ωB97X-D3(BJ) gives the prereaction complex for gas-phase formation of Mo(CH$_{3}$O)$_{2}$Cl$_{3}$ and HCl from Mo(CH$_{3}$O)Cl$_{4}$ and CH$_{3}$OH by protonolysis (S = 1/2) a H-Cl bond distance (bond that forms during the reaction) of 2.39 Å and a H-Cl MBO (bond formed on reaction) of 0.04.

ωB97X-D3(BJ) predicts that an intermediate species formed as MoOCl$_{3}$ and N$_{2}$H$_{4}$ undergo gas-phase protonolysis to MoO(NH$_{2}$NH)Cl$_{2}$ and HCl (doublet, whose only reacting bonds are the old H-N and the new Mo-N, off the path) has a H-Cl bond distance (bond that forms during the reaction) of 1.89 Å and a H-Cl MBO (bond formed on reaction) of 0.31.

ωB97X-D3(BJ) gives the transition state of the gas-phase protolysis Ti(NH2)CpCl2 + NH3 → Ti(NH2)2CpCl + HCl (singlet path, step 1 of 2) a H-Cl bond distance (bond that forms during the reaction) of 1.81 Å and a H-Cl MBO (bond formed on reaction) of 0.43.

ωB97X-D3(BJ) gives the saddle point for the gas-phase IrCl(CO)₃ + HI → IrI(CO)₃ + HCl protonolysis reaction (S = 0 pathway) a length of the forming H–Cl bond of 1.49 Å and a Mayer bond order (MBO) of the H–Cl bond being formed of 0.54.